Simulation summary

Q: What does harmonic transition-state theory on rev-vdW-DF2 give for the decomposition of adsorbed SiI3N(C(CH3)(NCH(CH3)2))(CH(CH3)2) to adsorbed N,N'-diisopropylacetamidinate and adsorbed SiI3 on the Ni termination of δ-Ni2Si(100) (indexed with b < a < c) (iPr-amd: N,N'-diisopropylacetamidinate) (remark: this method missed its lab check on barriers; the path may rise further; only an estimate, as no saddle converged; further bonds break past the saddle)?
A: The log10 of the reverse rate constant in s⁻¹ at 300 °C, per site at unit coverages is -6.5 and the log10 of the reactive uptake coefficient per gas-surface collision at T = 300 °C is 0.0.

Task: estimate the optB88-vdW//rev-vdW-DF2 result for the reaction MoO2Cl2* + SiH3* → MoO2Cl* + SiH3Cl* on Si-terminated tetragonal MoSi2(112) (remark: the same calculation in rev-vdW-DF2 missed its lab check; only an estimate, as no saddle converged).
Answer: energy barrier measured from the isolated adsorbed reactants 3.19 eV

Q: What does LAK give for SrIrIn4 in Pmma, orthorhombic (r2SCAN structure, axes b < c < a)?
A: The ballistic-limit conductance per cross-sectional area, current crossing the (111) plane is 0.282 ×10¹⁵ S/m².

Q: What does r2SCAN+rVV10 give for HexSH adsorbed on W(110), with half a layer of O in threefold hollows (2×1) (coverage 0.88 per nm², intact) (remark: at best metastable, as a reacted form is lower in r2SCAN+rVV10)?
A: The distortion energy of the surface on adsorption is 0.21 eV, the adsorbate contribution to the deformation energy is 0.07 eV, the interaction energy of adsorbate and substrate frozen in their adsorbed geometries is -1.93 eV and the nonlocal dispersion contribution to the adsorption energy is -0.72 eV.

Q: What does PBE0-D3(BJ) on r2SCAN+rVV10 geometries give for one HF molecule in borophosphosilicate glass with three B and two P to 14 Si (modelled as Si28B6P4O75) (at one cell's lowest site, centred 2.52 Å from the nearest atom of the undisturbed glass, closest contact H to O 1.61 Å) (remark: not checked against measurements; the glass is a bond-switching model; for the intact gas, which may also react with the glass)?
A: The insertion energy (from the gas phase, negative when bound) is -0.64 eV.

Q: What does DFT-r2SCAN give for the Σ57 (445)[1-10] symmetric tilt grain boundary in fcc Cu (remark: this method missed its lab check; a lower structure may exist)?
A: The GBE is 0.587 J m-2 and the excess volume per unit area is 0.03 Å.

Q: What does rev-vdW-DF2 give for HCOO/Ir(111) (methylcyclopentadienyl precoverage 1.9 nm⁻²) (1.61 nm² cell) (remark: this method missed its lab check on clean surfaces; the clean surface's cell may differ in width)?
A: The shift in adsorption energy vs. the clean surface (positive if weaker) is 0.05 eV.

Task: estimate the transition-state theory on optB88-vdW//r2SCAN+rVV10 result for HfCl4 adsorbed on a full inhibitor layer of butanethiol (bound by BuSH → C4H9S* + H*; 2.5 per nm²), less one molecule per cell, on bare TiC(100) (1.21 nm² cell, gas at 10 Pa) (remark: not checked against measurements; with estimated vibrations).
Answer: log₁₀ of the equilibrium fractional surface coverage of the undissociated molecule at 250 °C, reactions excluded 0.0

Q: What does DFT-r2SCAN give for an O atom (bonded to 1 In, 1 Ga and 1 Zn; 3.34 Å from the defect) (the higher in coupling of 2 such) at an O vacancy holding one H (charge -1; as H on metal; the missing O was bonded to 2 In and 2 Zn; nearest metals In at 2.1 Å, Zn at 2.2 Å, Zn at 2.3 Å, In at 2.4 Å and In at 2.8 Å) in amorphous multicomponent oxide with In, Ga and Zn cations in a mole ratio of 4:2:3 (remark: such values missed their lab check; a learned potential made the glass; it may ionize in a larger cell; metals trap two of the electrons, and in HSE06 such forms are almost never as stable as charge +1)?
A: The electric quadrupole coupling constant C_Q of the O-17 nucleus is 5.35 MHz and the electric-field-gradient (EFG) asymmetry η is 0.50.

Task: estimate the PBE0-D3(BJ)//ωB97X-D3(BJ) result for the gas-phase oxidative addition W(CO)5 + SiH2Cl2 → WH(SiHCl2)(CO)5 (remark: the same calculation in ωB97M-V missed its lab check on transition metals' reaction enthalpies; the bond is only partly broken in the product).
Answer: heat of reaction ΔH at 298 K -98.5 kJ/mol

Q: What does B2GP-PLYP-D3(BJ)//ωB97X-D3(BJ) give for the gas-phase dissociative electron attachment e⁻ + SiCl(OH)2 → Si(OH)2 + Cl⁻ (remark: not checked against measurements)?
A: The thermochemical threshold at 0 K is -0.80 eV.

Task: estimate the r2SCAN+rVV10 result for cobalt cluster (6 atoms) on SiO2 (α-cristobalite, (101) surface, 4.9 Si-CH3 per nm²) (lowest heaped or upright form).
Answer: shortest Co-Co bond length in the cluster 2.25 Å, shortest distance to a surface H atom 1.95 Å, overall charge state of the cluster from Bader charge analysis 0.11 e, cluster net spin magnetic moment from Hirshfeld analysis 13.7 μ_B and cluster–support adhesion energy, E_adh (gas-phase cluster fixed in the adsorbed geometry as reference, positive for binding) 0.78 eV

Task: estimate the PBEsol ΔSCF on r2SCAN+rVV10 geometries result for a Mo atom (in ClMoO2; bonded to 2 O and Cl, and to Si of the surface) of the adsorbed product of the step Si-H* + MoO2Cl2 → Si-MoO2Cl* + HCl on hydrogen-passivated Si(111) surface with one H per outermost Si atom (coverage 0.87 per nm²) (remark: not checked against measurements; the product may have lower forms; less sure, as electrons probably drifted into a level that the hole pulls down; less sure for a transition metal in a compound).
Answer: Mo 3d5/2 binding energy minus that of Mo coordinated by 2 O and 2 Cl in gas-phase MoO2Cl2 -3.98 eV

Q: What does DFT-r2SCAN give for interstitial Al in amorphous SnO2 (charge +3, mean over cells' lowest sites) (remark: a learned potential made the glass)?
A: The Bader effective charge of Al, positive for electron loss is 2.59 e and the total spin moment M_tot is 0 μ_B.

Q: What does scalar-relativistic CCSD(T) give for a free pair of neutral molybdenum and palladium atoms (lowest electronic state found, relative to the separate atoms) (remark: not checked against measurements)?
A: The pair interaction energy at an interatomic distance of 0.45 Å is 3812.6 eV, the pair interaction energy at an interatomic distance of 0.5 Å is 2786.8 eV, the pair interaction energy at an interatomic distance of 0.6 Å is 1592.7 eV, the pair interaction energy at an interatomic distance of 0.7 Å is 940.3 eV, the pair interaction energy at an interatomic distance of 0.8 Å is 547.9 eV and the pair interaction energy at an interatomic distance of 0.9 Å is 322.1 eV.

Task: estimate the ωB97M-V//ωB97X-D3(BJ) result for the gas-phase ligand exchange Ir(acac)(CO)2 + SiH(CH3)3 → IrH(CO)2 + Si(CH3)3(OC(CH3)(CHC(CH3)(O))) (acac: acetylacetonate) (remark: not checked against measurements).
Answer: enthalpy of the singlet transition state for step 2 of 2 relative to the separated reactants at 298 K 93.6 kJ/mol

Task: estimate the r2SCAN ΔSCF on HSE06 geometries result for a Si atom (bonded to 4 N at 1.69 to 1.81 Å; 2.9 Å from the defect's centre; 3.2 Å into the amorphous Si3N4 from the interface at the N face (000-1) of GaN) at an N vacancy (charge +1; 5.5 Å into the amorphous Si3N4 from the interface at the Ga face (0001) of GaN) in a stack of Si3N4/GaN system (polar GaN orientations) (remark: atoms' shifts narrowly missed their lab check; one small model of the interface; the frozen core made Si's shifts 12% too large in test molecules).
Answer: Si 2p core-level shift relative to the same atom in the defect-free structure 0.67 eV

Q: What does rev-vdW-DF2//r2SCAN+rVV10 give for an inhibitor layer of (diethylamino)trimethylsilane (bound by SiMe3(NEt2) → C4H10N* + SiC3H9*) on bare Mo(110) (1.54 nm² cell) (remark: r2SCAN+rVV10 missed its lab check on layers' densities and losses)?
A: The reaction energy per added molecule from 0 to 0.7 per nm² is -2.48 eV, the reaction energy per added molecule from 0.7 to 1.3 per nm² is -2.33 eV and the reaction energy per added molecule from 1.3 to 2 per nm² is 0.84 eV.

Task: estimate the RPBE result for a single Si adatom on bare Ti-terminated TiN(111) (remark: the same calculation in r2SCAN+rVV10 missed its lab check on barriers; the program warned about an electronic state; the slab's magnetism may be an artefact).
Answer: adatom migration barrier for hopping in the most favorable direction 0.254 eV

Task: estimate the LAK ΔSCF on r2SCAN geometries result for an O atom (neighbours Zn at 1.92 Å (which has 4 O), Ga at 1.94 Å (4 O), Zn at 1.96 Å (4 O); 2.64 Å from the defect) at an O vacancy holding one H (charge -1; as H on metal; the missing O was bonded to 2 Ga and 1 Zn; nearest metals Ga at 1.9 Å, Zn at 2.1 Å, Ga at 2.7 Å, Ga at 3.1 Å and Zn at 3.4 Å) in InGaZnO4 with an amorphous structure (remark: not checked against measurements; a learned potential made the glass; it may ionize in a larger cell; metals trap two of the electrons, and in HSE06 such forms are almost never as stable as charge +1; without the cell's charged background, about 0.2 eV higher per unit of positive charge).
Answer: O 1s core-level binding energy shift relative to the O average in the defect-free film -1.14 eV

Task: estimate the optB88-vdW//rev-vdW-DF2 result for CH2CN adsorbed on Si-terminated IrSi(011) (axes b < a < c) (remark: the same calculation in rev-vdW-DF2 missed its lab check).
Answer: reaction energy to form it from the gases CH4, NH3 and H2 2.51 eV

Task: estimate the r2SCAN molecular dynamics result for the recoil ejection of Si from the surface of restructured model of amorphous Si3N4 containing NH2 and NH (kick along the outward normal to the Si atom, which has 4 Si-N bonds to the surface and lies 3.29 Å below the highest atom, 1.16 nm² cell at 0 K, one trajectory after a recoil of 19.35 eV) (remark: a learned potential made the glass).
Answer: largest force drawing Si back toward the surface 11.43 eV/Å, upward displacement of the Si atom at maximum force 0.62 Å, outgoing angle θ_out measured from the normal as the Si gets clear of the surface 26 degrees, tangential kinetic energy of the silicon atom as it breaks free of the surface 0.30 eV, E_kin of the slab at the instant the ejected Si clears the surface 2.56 eV and maximum atomic displacement in the slab as the Si atom clears the surface 1.04 Å

Q: What does ωB97M-V/SMD//B3LYP-D4 give for the aqueous oxidation of the Ge-Ge bond of GeH(GeH3)2-GeH3 (a cluster model of germanium) by HO2⁻ (3 further explicit waters, etchant at 1 mol/L, one-step oxidation) (remark: this method missed its lab check)?
A: The electronic energy of the reactant complex relative to the isolated reactants is -29.0 kJ/mol, the electronic energy of the transition state relative to the separated reactants (2 Ge-O bonds form, Ge-Ge breaks and O-O breaks) is 66.2 kJ/mol and the electronic energy change from the isolated reactants to the product complex is -370.0 kJ/mol.

Task: estimate the r2SCAN-D4//ωB97X-D3(BJ) result for the gas-phase ion-pair formation e⁻ + AlH3(NMe3) → AlH2(NMe3)⁺ + H⁻ + e⁻ (remark: not checked against measurements).
Answer: thermochemical threshold at 0 K 8.28 eV

Task: estimate the ωB97M-V//ωB97X-D3(BJ) result for the gas-phase dissociative ionization e⁻ + Co2(CO)8 → Co(CO)4⁺ + Co(CO)4 + 2 e⁻ (remark: not checked against measurements; far from the other functionals; the double hybrid and the other functionals disagree; a ground state's spin is unsure).
Answer: thermochemical threshold at 0 K 7.60 eV

Q: What does HSE06 on r2SCAN geometries give for an H atom (neighbours Ga at 1.59 Å (which has 4 O), Zn at 1.91 Å (3 O); nearest O at 2.83 and 2.83 Å) at an O vacancy holding one H (charge 0; as H on metal; the missing O was bonded to 2 Ga and 1 Zn; nearest metals Ga at 1.9 Å, Ga at 1.9 Å, Zn at 2.0 Å, Ga at 3.6 Å and Ga at 3.6 Å) in amorphous gallium zinc oxide with an atomic Ga:Zn ratio of 1:1 (remark: not checked against measurements; a learned potential made the glass; it may ionize in a larger cell; this form is never the stable one in HSE06)?
A: The ¹H a_iso is 44.4 MHz, the principal value of A(¹H) with the smallest magnitude is 34.6 MHz, the intermediate-magnitude principal value of the ¹H hyperfine tensor is 36.9 MHz and the largest-magnitude principal value of the ¹H hyperfine tensor is 61.5 MHz.

Task: estimate the r2SCAN + spin-orbit coupling + Boltzmann transport result for NiAs-type PtBi in P63/mmc (remark: the same calculation in r2SCAN missed its lab check).
Answer: phonon-limited electrical resistivity along a at 673 K 32.3 μΩ·cm, ρph along the c axis at 673 K 47.1 μΩ·cm and phonon-limited electrical resistivity at 673 K, averaged over directions 36.0 μΩ·cm

Q: What does DFT-PBEsol give for Mg→Ni substitution (Mg in place of Ni) at the Σ3 (112)[1-10] symmetric tilt GB in CsCl-structure NiAl (one solute atom per 0.80 nm²) (remark: not checked against measurements)?
A: The effect of solute on work of separation, per solute atom, Rice-Wang (positive = cohesion-enhancing, negative = embrittling), ground-state solute site on either fracture surface is -1.97 eV.

Q: What does HSE06 on r2SCAN+rVV10 geometries give for tetragonal P42/nmc HfO2 with Mg substituting 3.12% of the cation sites and charge-compensating vacancies on 1.56% of the O sites (clamped to the polar phase's (111) plane at -1% biaxial strain, in its own lowest orientation, one quasi-random Hf31MgO63 cell) (remark: not checked against measurements; the tetragonal cell is distorted, and is tetragonal only on average)?
A: The highest occupied electronic level measured from that of the polar Pca2_1 film, with energies lined up at the anions is -0.07 eV and the lowest unoccupied level relative to that of the polar Pca21 film, aligned at the anions is 0.58 eV.

Task: estimate the B2GP-PLYP-D3(BJ)//ωB97X-D3(BJ) result for gaseous AlH(NH2)2 (name: diamidohydridoaluminium).
Answer: ionisation energy (vertical) 9.38 eV

Task: estimate the r2SCAN+rVV10 + transition-state theory with a kT/h prefactor result for the •Ga≡N3 defect near the interface of SiO2 on polar-face GaN (0.7 Å into the GaN from interface 1, the Ga face, (0001), of GaN against SiO2, total charge 0, reaction: Ga-H + HF → Ga-F + H2) (remark: one path at one site in one model; the H2 is bound to the site; an end point may not be fully relaxed; more than one step, with one saddle converged; not checked against measurements).
Answer: log10 of the zero-point-energy-corrected forward reaction frequency in Hz (s⁻¹) at 125 °C 9.5 and log10 of the zero-point-energy-corrected forward reaction frequency in Hz (s⁻¹) at 400 °C 11.1

Q: What does one-shot HSE06 on r2SCAN+rVV10 orbitals and geometries give for an m-HfO2 (011) slab in vacuum (P21/c, 10 cation layers) (bare) (remark: not checked against measurements)?
A: The surface energy γ (mean of both faces) is 1.61 J m-2 and the energy with respect to the bulk monoclinic (P21/c) phase is 375.7 meV per cation.